Relaxed structures from a DFT study of interstitial C at the threading edge (a-type) dislocation in AlN (P63mc)

They can include metastable forms and reference structures, such as a clean host or a free molecule. Learned potentials proposed many of the starting structures, and made any amorphous part.

The defect in the dipole's cell (Al340CN340, charge -1, net moment 1 μB), relaxed in r2SCAN:
681
Lattice="26.4386 0 -0.0002 1.6211 26.9622 -0.0001 0 0 9.9566" pbc="T T T"
Al 16.431 16.698 0
Al 18.058 19.361 0.009
Al 15.082 19.53 0.003
Al 16.905 22.125 0.005
Al 20.88 19.025 0.125
C 21.866 20.832 0.15
Al 20.109 21.88 0.134
N 8.994 9.051 1.819
N 22.216 16.193 1.825
N 25.098 16.389 1.833
N 23.557 18.984 1.781
N 26.375 19.312 1.828
N 22.177 0.141 1.89
N 18.906 0.186 1.9
N 25.484 0.25 1.886
N 2.37 0.418 1.887
N 15.574 0.379 1.9
N 5.688 0.589 1.892
N 12.262 0.567 1.9
N 8.975 0.662 1.898
N 20.563 2.813 1.891
N 23.796 2.82 1.888
N 0.633 2.925 1.888
N 17.316 2.898 1.898
N 3.949 3.094 1.891
N 14.01 3.08 1.899
N 7.309 3.3 1.897
N 10.658 3.295 1.901
N 19.006 5.513 1.892
N 22.184 5.471 1.887
N 25.371 5.509 1.887
N 2.159 5.634 1.891
N 15.8 5.635 1.899
N 5.455 5.85 1.9
N 12.515 5.856 1.907
N 8.985 6.242 1.931
N 20.663 8.181 1.882
N 23.727 8.172 1.878
N 17.622 8.282 1.885
N 26.781 8.26 1.876
N 3.344 8.447 1.874
N 14.636 8.466 1.883
N 6.221 8.735 1.852
N 11.766 8.747 1.857
N 22.201 10.872 1.871
N 25.188 10.921 1.866
N 19.221 10.952 1.878
N 1.697 11.103 1.868
N 16.285 11.143 1.883
N 4.601 11.354 1.865
N 13.383 11.375 1.875
N 7.495 11.607 1.854
N 10.489 11.613 1.858
N 20.729 13.603 1.868
N 23.686 13.571 1.851
N 17.82 13.822 1.884
N 26.606 13.759 1.857
N 3.073 14.006 1.863
N 14.91 14.041 1.882
N 5.999 14.22 1.864
N 11.984 14.235 1.874
N 8.992 14.298 1.867
N 19.338 16.481 1.887
N 1.547 16.664 1.853
N 16.434 16.714 1.89
N 4.487 16.863 1.863
N 13.491 16.888 1.883
N 7.481 16.969 1.87
N 10.497 16.977 1.877
N 18.041 19.366 1.896
N 2.89 19.498 1.856
N 15.069 19.538 1.893
N 5.919 19.618 1.87
N 12.042 19.64 1.885
N 8.981 19.668 1.878
N 24.186 21.808 1.865
N 27.43 22.041 1.866
N 16.857 22.121 1.906
N 4.2 22.205 1.873
N 7.383 22.303 1.881
N 10.548 22.324 1.888
N 13.704 22.263 1.896
N 22.146 24.395 1.901
N 25.533 24.533 1.878
N 2.427 24.716 1.878
N 18.739 24.66 1.905
N 15.447 24.827 1.903
N 5.714 24.876 1.884
N 12.195 24.948 1.896
N 8.963 24.964 1.89
N 20.925 19.06 1.97
N 19.96 21.974 1.968
Al 22.486 20.559 2.177
Al 25.042 18.175 2.413
Al 1.463 18.462 2.446
Al 25.87 21.056 2.429
Al 2.642 21.272 2.447
Al 23.884 23.583 2.433
Al 27.246 23.817 2.444
Al 22.176 1.947 2.467
Al 18.928 1.992 2.473
Al 25.452 2.043 2.467
Al 2.322 2.207 2.468
Al 15.628 2.169 2.476
Al 5.657 2.389 2.471
Al 12.304 2.369 2.477
Al 8.982 2.474 2.474
Al 20.585 4.61 2.474
Al 23.783 4.616 2.471
Al 0.57 4.715 2.472
Al 17.379 4.695 2.478
Al 3.844 4.879 2.475
Al 14.119 4.868 2.481
Al 7.206 5.088 2.497
Al 10.767 5.085 2.5
Al 19.11 7.309 2.48
Al 22.192 7.265 2.476
Al 25.281 7.304 2.474
Al 1.913 7.423 2.477
Al 16.058 7.429 2.484
Al 4.913 7.614 2.48
Al 13.071 7.622 2.486
Al 7.741 7.919 2.488
Al 10.251 7.926 2.492
Al 20.689 9.972 2.478
Al 23.708 9.962 2.472
Al 17.697 10.079 2.482
Al 26.714 10.054 2.471
Al 3.231 10.244 2.471
Al 14.755 10.268 2.481
Al 6.132 10.51 2.47
Al 11.857 10.522 2.476
Al 8.994 10.749 2.471
Al 19.222 12.739 2.481
Al 22.201 12.652 2.47
Al 25.191 12.703 2.463
Al 1.688 12.899 2.464
Al 16.302 12.945 2.483
Al 4.598 13.143 2.467
Al 13.391 13.165 2.48
Al 7.512 13.357 2.474
Al 10.475 13.364 2.478
Al 23.699 15.334 2.452
Al 20.714 15.374 2.474
Al 26.612 15.549 2.452
Al 17.825 15.621 2.49
Al 3.072 15.801 2.46
Al 14.915 15.837 2.485
Al 6.008 15.995 2.47
Al 11.974 16.01 2.481
Al 8.991 16.068 2.476
Al 22.225 17.912 2.463
Al 19.41 18.28 2.525
Al 16.512 18.514 2.49
Al 4.433 18.649 2.461
Al 13.533 18.675 2.484
Al 7.461 18.751 2.47
Al 10.506 18.759 2.477
Al 18.412 21.146 2.477
Al 15.25 21.323 2.479
Al 5.817 21.401 2.461
Al 12.112 21.426 2.476
Al 8.971 21.453 2.47
Al 20.354 23.666 2.469
Al 17.057 23.903 2.472
Al 4.106 23.988 2.457
Al 7.356 24.091 2.465
Al 10.575 24.114 2.472
Al 13.795 24.051 2.476
Al 22.154 26.229 2.461
Al 25.472 26.324 2.46
Al 18.819 26.433 2.471
Al 2.363 26.501 2.461
Al 15.506 26.619 2.475
Al 5.681 26.666 2.464
Al 12.223 26.746 2.473
Al 8.965 26.762 2.469
N 7.709 7.831 4.34
N 10.282 7.834 4.343
N 8.996 10.719 4.328
N 25.205 12.68 4.348
N 7.522 13.336 4.349
N 23.713 15.299 4.33
N 26.631 15.521 4.336
N 3.088 15.778 4.35
N 22.226 17.846 4.312
N 25.066 18.131 4.284
N 1.471 18.44 4.338
N 22.591 20.573 4.293
N 18.924 2.02 4.385
N 22.179 1.973 4.38
N 25.454 2.069 4.376
N 2.324 2.236 4.378
N 15.625 2.199 4.388
N 5.662 2.418 4.385
N 12.297 2.397 4.392
N 8.982 2.498 4.389
N 20.587 4.624 4.378
N 23.784 4.632 4.375
N 0.568 4.734 4.375
N 17.381 4.712 4.383
N 3.841 4.901 4.381
N 14.122 4.889 4.389
N 7.221 5.121 4.39
N 10.748 5.119 4.395
N 19.114 7.306 4.372
N 22.192 7.266 4.369
N 25.278 7.304 4.366
N 1.9 7.416 4.364
N 16.072 7.419 4.373
N 4.882 7.59 4.358
N 13.103 7.596 4.366
N 20.686 9.96 4.366
N 23.71 9.951 4.361
N 26.721 10.038 4.358
N 17.691 10.061 4.37
N 3.238 10.223 4.359
N 14.752 10.247 4.371
N 6.137 10.481 4.351
N 11.854 10.492 4.357
N 22.199 12.632 4.355
N 19.207 12.716 4.366
N 1.707 12.874 4.352
N 16.291 12.925 4.374
N 4.615 13.119 4.354
N 13.379 13.143 4.368
N 10.468 13.343 4.354
N 20.7 15.339 4.354
N 17.826 15.609 4.38
N 14.909 15.817 4.376
N 6.02 15.979 4.355
N 11.968 15.994 4.367
N 8.993 16.056 4.36
N 19.444 18.285 4.405
N 16.525 18.498 4.387
N 4.437 18.639 4.354
N 7.463 18.745 4.363
N 13.535 18.664 4.379
N 10.507 18.753 4.371
N 25.85 21.05 4.353
N 18.404 21.137 4.4
N 2.632 21.278 4.361
N 15.256 21.324 4.392
N 5.814 21.409 4.368
N 12.114 21.43 4.382
N 8.971 21.459 4.374
N 23.861 23.626 4.359
N 20.379 23.75 4.393
N 27.241 23.843 4.361
N 17.053 23.93 4.397
N 4.106 24.01 4.369
N 7.357 24.11 4.375
N 10.575 24.129 4.381
N 13.793 24.068 4.389
N 22.152 26.271 4.386
N 25.471 26.351 4.376
N 2.366 26.532 4.373
N 18.816 26.472 4.39
N 15.5 26.649 4.391
N 5.685 26.695 4.378
N 8.966 26.785 4.382
N 12.22 26.769 4.387
Al 5.441 5.858 4.936
Al 12.531 5.862 4.941
Al 8.99 6.296 4.859
Al 8.994 8.993 4.941
Al 26.618 13.743 4.948
Al 25.098 16.375 4.929
Al 1.552 16.646 4.942
Al 23.543 18.963 4.866
Al 21.045 19.104 4.938
Al 26.342 19.285 4.929
Al 2.873 19.488 4.948
Al 24.034 21.782 4.859
Al 27.389 22.047 4.931
Al 4.186 22.215 4.949
Al 25.509 24.533 4.939
Al 2.415 24.735 4.946
Al 18.902 0.209 4.96
Al 22.175 0.161 4.952
Al 25.48 0.269 4.95
Al 2.368 0.444 4.953
Al 15.577 0.4 4.967
Al 5.689 0.611 4.956
Al 12.263 0.586 4.963
Al 8.977 0.679 4.959
Al 20.563 2.828 4.959
Al 23.797 2.837 4.955
Al 0.631 2.946 4.954
Al 17.316 2.917 4.961
Al 3.947 3.118 4.954
Al 14.013 3.101 4.961
Al 7.309 3.324 4.95
Al 10.659 3.318 4.954
Al 19.011 5.52 4.961
Al 22.184 5.479 4.959
Al 25.367 5.52 4.955
Al 2.148 5.645 4.951
Al 15.811 5.643 4.958
Al 20.664 8.178 4.964
Al 23.726 8.171 4.96
Al 17.626 8.274 4.967
Al 26.778 8.255 4.959
Al 3.337 8.433 4.959
Al 14.645 8.451 4.968
Al 6.225 8.7 4.952
Al 11.763 8.711 4.958
Al 19.215 10.941 4.969
Al 22.2 10.863 4.963
Al 25.195 10.91 4.959
Al 1.706 11.087 4.956
Al 16.279 11.129 4.97
Al 4.613 11.333 4.957
Al 13.374 11.354 4.967
Al 7.507 11.579 4.958
Al 10.479 11.585 4.962
Al 20.723 13.589 4.968
Al 23.694 13.556 4.956
Al 17.816 13.814 4.972
Al 3.087 13.986 4.952
Al 14.9 14.023 4.972
Al 6.012 14.202 4.958
Al 11.974 14.216 4.968
Al 8.993 14.283 4.962
Al 22.22 16.171 4.963
Al 19.363 16.485 4.983
Al 16.439 16.702 4.98
Al 4.493 16.849 4.954
Al 13.49 16.873 4.975
Al 7.484 16.96 4.961
Al 10.497 16.967 4.968
Al 18.082 19.361 5.009
Al 15.091 19.528 4.983
Al 5.913 19.615 4.958
Al 12.05 19.635 4.973
Al 8.982 19.666 4.965
Al 16.88 22.133 4.991
Al 19.929 22.057 5.03
Al 7.38 22.313 4.958
Al 10.553 22.331 4.966
Al 13.717 22.268 4.974
Al 22.141 24.433 4.954
Al 18.745 24.684 4.983
Al 15.453 24.844 4.97
Al 5.711 24.895 4.954
Al 8.965 24.979 4.96
Al 12.199 24.962 4.965
N 23.606 18.961 6.736
N 6.221 8.735 6.831
N 11.767 8.747 6.836
N 8.994 9.052 6.798
N 22.201 10.873 6.849
N 25.188 10.921 6.845
N 1.698 11.102 6.846
N 4.601 11.354 6.843
N 7.496 11.607 6.833
N 10.49 11.613 6.836
N 20.733 13.61 6.846
N 23.687 13.574 6.833
N 26.608 13.755 6.834
N 3.074 14.005 6.842
N 5.999 14.22 6.842
N 8.993 14.298 6.845
N 22.221 16.206 6.822
N 25.106 16.381 6.808
N 1.55 16.663 6.832
N 4.489 16.863 6.841
N 7.483 16.969 6.848
N 21.024 19.218 6.819
N 26.384 19.306 6.811
N 2.894 19.499 6.834
N 5.921 19.619 6.848
N 24.099 21.789 6.778
N 20.034 21.963 6.826
N 27.418 22.042 6.832
N 4.198 22.205 6.85
N 22.175 0.139 6.869
N 18.905 0.185 6.877
N 25.482 0.245 6.863
N 2.369 0.417 6.864
N 15.578 0.375 6.88
N 5.688 0.589 6.87
N 12.262 0.566 6.879
N 8.976 0.661 6.876
N 20.562 2.812 6.87
N 23.796 2.819 6.867
N 0.632 2.924 6.867
N 17.316 2.898 6.876
N 3.949 3.093 6.869
N 14.011 3.079 6.878
N 7.309 3.299 6.875
N 10.658 3.295 6.879
N 19.006 5.513 6.87
N 22.184 5.47 6.866
N 25.371 5.509 6.865
N 2.159 5.633 6.87
N 15.8 5.636 6.878
N 5.455 5.85 6.879
N 12.515 5.856 6.885
N 8.985 6.242 6.909
N 20.663 8.182 6.86
N 23.726 8.172 6.857
N 17.622 8.284 6.864
N 26.781 8.26 6.855
N 3.344 8.446 6.852
N 14.637 8.468 6.861
N 19.222 10.956 6.857
N 16.288 11.149 6.861
N 13.384 11.377 6.853
N 17.83 13.837 6.862
N 14.914 14.044 6.861
N 11.986 14.235 6.852
N 19.371 16.523 6.868
N 16.444 16.721 6.867
N 13.497 16.889 6.862
N 10.5 16.977 6.855
N 18.069 19.386 6.882
N 15.085 19.538 6.87
N 12.048 19.64 6.863
N 8.984 19.668 6.856
N 16.882 22.123 6.887
N 7.384 22.303 6.859
N 10.551 22.323 6.867
N 13.713 22.261 6.875
N 22.148 24.397 6.879
N 25.522 24.513 6.855
N 18.747 24.647 6.891
N 2.425 24.714 6.855
N 15.448 24.826 6.879
N 5.714 24.875 6.861
N 12.196 24.947 6.874
N 8.964 24.963 6.868
Al 22.699 20.511 7.26
Al 22.176 1.946 7.447
Al 25.451 2.041 7.444
Al 2.321 2.206 7.446
Al 5.657 2.389 7.449
Al 23.783 4.616 7.45
Al 0.57 4.714 7.45
Al 26.714 10.054 7.45
Al 3.231 10.243 7.449
Al 6.132 10.51 7.448
Al 8.995 10.75 7.45
Al 22.201 12.654 7.449
Al 25.191 12.704 7.443
Al 1.69 12.897 7.442
Al 4.598 13.143 7.445
Al 23.705 15.339 7.435
Al 26.618 15.542 7.429
Al 3.074 15.8 7.439
Al 6.01 15.995 7.448
Al 22.224 17.946 7.406
Al 25.068 18.154 7.4
Al 1.474 18.46 7.426
Al 4.437 18.649 7.44
Al 7.463 18.751 7.448
Al 25.871 21.053 7.376
Al 2.639 21.273 7.42
Al 5.816 21.401 7.438
Al 8.972 21.453 7.448
Al 23.875 23.576 7.411
Al 27.245 23.816 7.423
Al 4.105 23.987 7.434
Al 7.356 24.091 7.443
Al 22.153 26.229 7.446
Al 25.469 26.317 7.433
Al 2.362 26.499 7.438
Al 5.68 26.666 7.442
Al 8.965 26.761 7.447
Al 18.927 1.991 7.452
Al 15.63 2.166 7.456
Al 12.304 2.368 7.455
Al 8.983 2.473 7.452
Al 20.585 4.609 7.453
Al 17.379 4.695 7.456
Al 3.844 4.879 7.453
Al 14.119 4.868 7.46
Al 7.206 5.088 7.475
Al 10.768 5.085 7.479
Al 19.11 7.309 7.458
Al 22.192 7.266 7.454
Al 25.281 7.304 7.453
Al 1.912 7.423 7.455
Al 16.059 7.43 7.463
Al 4.913 7.614 7.458
Al 13.072 7.622 7.464
Al 7.741 7.918 7.466
Al 10.252 7.926 7.47
Al 20.69 9.974 7.456
Al 23.708 9.963 7.451
Al 17.699 10.081 7.461
Al 14.758 10.271 7.459
Al 11.858 10.523 7.454
Al 19.225 12.745 7.459
Al 16.309 12.953 7.46
Al 13.394 13.167 7.458
Al 7.513 13.357 7.452
Al 10.476 13.364 7.456
Al 20.719 15.382 7.458
Al 17.845 15.645 7.462
Al 14.924 15.841 7.463
Al 11.978 16.011 7.46
Al 8.993 16.069 7.454
Al 19.493 18.355 7.455
Al 16.536 18.519 7.472
Al 13.543 18.676 7.462
Al 10.51 18.759 7.455
Al 18.461 21.158 7.467
Al 15.265 21.322 7.463
Al 12.117 21.426 7.455
Al 20.381 23.647 7.465
Al 17.056 23.905 7.46
Al 10.576 24.113 7.45
Al 13.797 24.05 7.455
Al 18.824 26.425 7.461
Al 15.506 26.618 7.455
Al 12.223 26.745 7.452
N 22.95 20.687 9.163
N 22.192 7.266 9.348
N 25.278 7.305 9.344
N 1.899 7.418 9.342
N 4.882 7.59 9.337
N 13.103 7.594 9.344
N 7.709 7.831 9.319
N 10.282 7.833 9.322
N 20.687 9.961 9.344
N 23.71 9.954 9.339
N 26.719 10.041 9.337
N 17.691 10.062 9.348
N 3.238 10.223 9.337
N 14.75 10.245 9.348
N 6.137 10.481 9.329
N 11.854 10.492 9.335
N 8.995 10.719 9.307
N 22.199 12.638 9.333
N 19.209 12.719 9.344
N 25.2 12.689 9.327
N 1.705 12.875 9.331
N 16.287 12.92 9.35
N 4.614 13.119 9.333
N 13.377 13.141 9.346
N 7.522 13.336 9.327
N 10.468 13.342 9.332
N 23.701 15.325 9.309
N 20.698 15.35 9.333
N 26.629 15.522 9.315
N 3.088 15.777 9.328
N 6.02 15.979 9.333
N 11.966 15.994 9.345
N 8.992 16.055 9.338
N 22.169 17.938 9.277
N 25.058 18.136 9.274
N 19.389 18.243 9.344
N 1.474 18.439 9.316
N 4.439 18.638 9.333
N 7.463 18.745 9.341
N 10.505 18.753 9.348
N 25.931 21.072 9.308
N 2.653 21.279 9.335
N 5.82 21.409 9.345
N 23.907 23.635 9.342
N 27.257 23.851 9.341
N 4.111 24.013 9.347
N 25.479 26.364 9.348
N 18.924 2.013 9.364
N 22.178 1.971 9.358
N 25.456 2.074 9.354
N 2.325 2.239 9.356
N 15.628 2.191 9.367
N 5.663 2.418 9.363
N 12.298 2.395 9.37
N 8.982 2.498 9.367
N 20.586 4.623 9.357
N 23.783 4.632 9.354
N 0.568 4.735 9.353
N 17.382 4.709 9.362
N 3.841 4.902 9.359
N 14.123 4.887 9.367
N 7.222 5.121 9.369
N 10.749 5.118 9.373
N 19.114 7.306 9.351
N 16.073 7.418 9.351
N 17.808 15.593 9.35
N 14.902 15.814 9.353
N 16.503 18.493 9.363
N 13.529 18.664 9.356
N 18.421 21.139 9.384
N 15.258 21.324 9.371
N 12.115 21.431 9.36
N 8.972 21.459 9.352
N 20.395 23.68 9.385
N 17.051 23.926 9.376
N 7.359 24.11 9.353
N 10.576 24.13 9.359
N 13.793 24.068 9.367
N 22.154 26.256 9.367
N 18.824 26.448 9.372
N 2.369 26.537 9.35
N 15.501 26.645 9.37
N 5.686 26.696 9.356
N 8.967 26.785 9.36
N 12.22 26.769 9.365
Al 8.99 6.296 9.838
Al 18.903 0.198 9.939
Al 22.175 0.157 9.93
Al 25.485 0.277 9.928
Al 2.37 0.447 9.932
Al 15.583 0.387 9.944
Al 5.69 0.612 9.934
Al 12.265 0.584 9.941
Al 8.978 0.679 9.937
Al 20.562 2.825 9.937
Al 23.796 2.837 9.933
Al 0.632 2.949 9.932
Al 17.317 2.913 9.94
Al 3.948 3.12 9.932
Al 14.015 3.097 9.939
Al 7.31 3.325 9.929
Al 10.66 3.317 9.932
Al 19.011 5.519 9.939
Al 22.184 5.479 9.937
Al 25.367 5.521 9.933
Al 2.148 5.646 9.929
Al 15.812 5.642 9.936
Al 5.442 5.859 9.914
Al 12.532 5.86 9.919
Al 20.664 8.179 9.942
Al 23.725 8.172 9.939
Al 17.626 8.274 9.945
Al 26.777 8.257 9.937
Al 3.337 8.434 9.938
Al 14.644 8.45 9.946
Al 6.225 8.701 9.931
Al 11.763 8.71 9.936
Al 8.994 8.992 9.919
Al 19.216 10.942 9.947
Al 22.2 10.867 9.942
Al 25.192 10.916 9.936
Al 1.706 11.088 9.935
Al 16.277 11.126 9.947
Al 4.613 11.333 9.935
Al 13.373 11.353 9.945
Al 7.507 11.578 9.937
Al 10.479 11.584 9.94
Al 20.724 13.596 9.947
Al 23.687 13.572 9.933
Al 26.617 13.744 9.928
Al 17.81 13.805 9.949
Al 3.087 13.986 9.931
Al 14.899 14.021 9.949
Al 6.012 14.202 9.937
Al 11.973 14.216 9.946
Al 8.993 14.283 9.94
Al 22.207 16.221 9.924
Al 25.101 16.378 9.915
Al 1.552 16.646 9.921
Al 4.493 16.848 9.933
Al 7.484 16.96 9.94
Al 10.496 16.967 9.946
Al 23.542 18.961 9.891
Al 26.351 19.295 9.904
Al 2.878 19.488 9.927
Al 5.914 19.616 9.936
Al 8.982 19.666 9.943
Al 24.253 21.85 9.929
Al 27.434 22.057 9.917
Al 4.197 22.217 9.929
Al 7.383 22.313 9.937
Al 10.554 22.332 9.944
Al 22.142 24.403 9.936
Al 25.531 24.561 9.92
Al 2.425 24.743 9.927
Al 15.458 24.839 9.95
Al 5.714 24.897 9.933
Al 8.966 24.98 9.938
Al 12.2 24.961 9.944
Al 19.332 16.464 9.953
Al 13.487 16.874 9.952
Al 12.047 19.636 9.95
Al 13.721 22.268 9.951
Al 18.77 24.632 9.954
